Q: What does transition-state theory on r²SCAN+rVV10 give for the reaction O-H* + RuO4 → O-RuO3(OH)* on hydroxylated (-111) surface of monoclinic HfO2 with terminal and bridging OH coverages of 2.3 and 2.3 nm⁻², respectively (surface cell area 1.31 nm², p = 10 Pa) (remark: this method missed its lab check on sticking probabilities; a lower path may exist; other bonds change too; the reference surface relaxed to a lower form; the surface rearranged as it relaxed)?
A: The log10 of the reverse rate constant in s⁻¹ at 250 °C is 6.7.

Q: What does r²SCAN+rVV10 give for the reaction Mo(CO)6 → Mo(CO)5* + CO* at a full inhibitor layer of butanal (bound by butanal → C4H7O* + ½ H2; 5.6 per nm²), less one molecule per cell, on bare TiN(100) (1.78 nm² cell) (remark: other bonds change too; the inhibitors move aside, over an unknown barrier)?
A: The q_B(reacting Ti, TS) from Bader charge analysis is 1.89 e, the q_B(reacting Mo, TS) from Bader charge analysis is 1.38 e and the q_B(reacting C, TS) from Bader charge analysis is 1.19 e.